First-principles data

Crystal; Space group; Functional; Result
Zn3Cu7Ca2; P2/m; r²SCAN; "second-order elastic constant C44 41.3 GPa; second-order elastic constant C55 38.4 GPa; second-order elastic constant C66 47.2 GPa; second-order elastic constant C15 0.2 GPa; second-order elastic constant C25 2.4 GPa; second-order elastic constant C35 0.7 GPa"
ordered Sc3.5Ga1.5N; Cmmm; r²SCAN; "unscreened intraband plasma energy 2.08 eV; minimum unscreened plasma energy over polarizations 1.79 eV; lowest plasmon excitation energy 14.59 eV; fraction of incident sunlight absorbed by an opaque specimen 51 %; visible light transmission (VLT) through a 10 nm film 24 %; energy width ΔE of the hyperbolic window 0.00 eV"
Ac2CeRb3S6; C2/m; r2SCAN+rVV10 shifted to the HSE06 gap; "n(589 nm, E ⊥ ab) 1.93; refractive index for 589 nm light polarised parallel to the b-axis 2.02; index of refraction along a at a wavelength of 589 nm 2.02"
ScRuPtIn; F-43m; r²SCAN; "unscreened intraband plasma energy 2.79 eV; lowest plasmon excitation energy 13.29 eV; fraction of incident sunlight absorbed by an opaque specimen 46 %; visible light transmission (VLT) through a 10 nm film 30 %; average interband dielectric loss factor ε″ over the 800–2500 nm band 40"
LiVFeSi; F-43m; r²SCAN; volume 10.9 A^3/atom
Al6Ga2Pt; Immm; r²SCAN; "partial DOS of Pt 5d states at E_F per eV and Pt atom 0.12; partial DOS of Ga 4s states at E_F per eV and Ga atom 0.021; partial DOS of Ga 4p states at E_F per eV and Ga atom 0.18; partial DOS of Al 3p states at E_F per eV and Al atom 0.14"
SbS8Cl3; P-1; r2SCAN+rVV10; "S–S nearest-neighbor distance 2.05 angstrom; minimum Sb–Cl interatomic distance 2.39 angstrom"
SrCd(SO4)2; P-3; r²SCAN; "density of states effective mass for electrons 0.61 m0; conduction-band effective DOS at 300 K 1.2e+19 per cm³; energy of the next conduction band above the lowest one 2.96 eV; hole effective mass 3.2 m0; density of states effective mass of holes 6.4 m0; valence-band effective DOS at 300 K 4.1e+20 per cm³"
Ni7Ta; P-6m2; r²SCAN; magnetic moment 0.00 μ_B/atom
NiPt3Al4; R3; r²SCAN; "partial DOS of Ni 3d states at E_F per eV and Ni atom 0.28; partial DOS of Pt 5d states at E_F per eV and Pt atom 0.11; partial DOS of Al 3p states at E_F per eV and Al atom 0.13"
ZnC; P-3m1; r2SCAN+rVV10; volume 12.7 A^3/atom
Ga4Ru5W; P4/mmm; r²SCAN; "C_abs/V of a small sphere in water (400–700 nm) 12 μm²/μm³; C_abs/V of a small sphere in water (700–1350 nm) 7.5 μm²/μm³"
Rb3ScB2O6; P-3m1; r²SCAN; "effective mass of conduction electrons within the a–b plane 0.75 m0; m_e* along c 0.46 m0"
Y4GeSe2S; P2/m; r²SCAN; "wavelength of the reflectance dip 720 nm; dip reflectance 21 %"
ZnYAsO; P4/nmm; r²SCAN; "bulk-to-shear modulus ratio 2.13; longitudinal speed of sound 4.77 km/s; S-wave velocity V_S 2.56 km/s; mean sound speed 2.86 km/s; Debye temperature (Θ_D) 330 K; κ_ph,min 0.83 W/m·K"
La2Ir4InGe3; P-4m2; r²SCAN; partial DOS of Ge 4p states at E_F per eV and Ge atom 0.42